| Compound | Symmetry | System | Functional | Result |
|---|---|---|---|---|
| ordered W0.875Mo0.125 | R-3m | Nb_Mo, 1 in 4 | AM05 | mean density of states in a window of roughly ±0.4 eV centred on E_F 0.518 states/eV per atom |
| Zr4NiS8 | C2/m | neutral S vacancy (site 3 of 3), 26-atom cell | HSE06 | mean density of states in a window of roughly ±0.4 eV centred on E_F 0.304 states/eV per atom |
| K2BaCuN6O12 | Fmmm | - | PBEsol | mean density of states in a window of roughly ±0.4 eV centred on E_F 0.131 states/eV per atom; near-E_F spin polarization -31.05 %; largest on-site spin moment 0.481 Bohr magnetons |
| Ta4C2SbAs | P-6m2 | - | PBEsol | mean density of states in a window of roughly ±0.4 eV centred on E_F 0.371 states/eV per atom |
| HfTa2AlC2 | P6_3/mmc | Ti_Hf, 12.5% Ti | r2SCAN | mean density of states in a window of roughly ±0.4 eV centred on E_F 0.268 states/eV per atom |
| BaAuZn2Si | I4mm | Cd substituting for Zn, 1 in 10 | PBEsol | mean density of states in a window of roughly ±0.4 eV centred on E_F 0.383 states/eV per atom |
| Ba2LaPd4Sn3 | P-4m2 | neutral Sn_i, 30-atom cell | HSE03 | mean density of states in a window of roughly ±0.4 eV centred on E_F 0.483 states/eV per atom |
| ordered Mg0.5Zn0.5La2Ag | C2/m | - | PBEsol | mean density of states in a window of roughly ±0.4 eV centred on E_F 1.074 states/eV per atom |
| ordered W0.5Mo0.5CuAl4 | P312 | Ga_Al (next to 6 Al, 3 Cu and 3 W), 1 in 24 | vdW-DF3-opt1 | mean density of states in a window of roughly ±0.4 eV centred on E_F 0.573 states/eV per atom |
| ordered Sr0.75Ca0.25FeO3 | P4/mmm | Zn_Fe, 1 in 8 | HSE06 | mean density of states in a window of roughly ±0.4 eV centred on E_F 0.059 states/eV per atom; near-E_F spin polarization 92.49 %; M_tot per cell 26 Bohr magnetons; largest on-site spin moment 3.617 Bohr magnetons |
| CuPS | Pnma | neutral S_P, 24-atom cell | LDA | mean density of states in a window of roughly ±0.4 eV centred on E_F 0.126 states/eV per atom |
| NbSnPt2S8 | C2/m | - | HSE06 | mean density of states in a window of roughly ±0.4 eV centred on E_F 0.163 states/eV per atom |